Calculations on orthorhombic Al2InN3 in Imm2, No. 44 ((001)-plane biaxial strain: +2.4%) with revPBE0 yield a calculated band gap of 3.7 eV.